At the r²SCAN+U level, Ni$_{3}$Ba$_{4}$O$_{9}$ (space group C2) (remark: the magnetic order is undecided) shows a magnetic moment per atom of 0.12 μB per atom. According to r2SCAN, Heusler LiPd2Ge (space group Fm-3m) has a density of 8.88 g/cm³, a decomposition energy (negative if stable) of -23 meV atom⁻¹, an E$_{coh}$ of 4.00 eV per atom and an electronic DOS g(E$_{F}$) of 0.41 per eV per atom.